Calculated properties

compound, system, method, remark, result
OH-covered amorphous SiO2 (4.1 nm⁻²), "etch step (*O)2Si(OH)2 + HF(g) → (*O)SiF(OH)2 + *OH (HF breaking the Si-O back bond), Si site with initial Si–O bond lengths of 1.60, 1.63, 1.64 and 1.64 Å, cell area 1.45 nm²", ωB97M-V//r²SCAN+rVV10 with a CCSD(T) cluster correction, "not checked against measurements; one patch of a glass that a learned potential made; one site of one small amorphous model; the surface is metastable, as it has a lower form", reactant adsorption energy before reaction (negative means binding) -0.61 eV
Si(100)-(2×1) passivated with one H per dimer atom (two per dimer), "etch step H2O2(g) → H2O (near the surface, with no covalent bond to it) + O (on the site's own Si and its neighbour Ge), with the surface's Si-Ge (the named bond) parted (the first reaction of H2O2 near the Si-Ge dimer bond of (*Ge)2(*GeH)SiH; Ge in place of three of the site's Si neighbours), 1.18 nm² supercell", rev-vdW-DF2//r²SCAN+rVV10, not checked against measurements, reactant adsorption energy before reaction (negative means binding) -0.21 eV; energy of the product relative to the separated reactants -4.47 eV